{"formula": "ZnO", "case": "V_O-F_O complex, q = +1, point group Cs", "xc": "HSE06 at r2SCAN's lattice", "mean distance from F to 3 Zn neighbours (for the defect's F) [Å]": 2.141}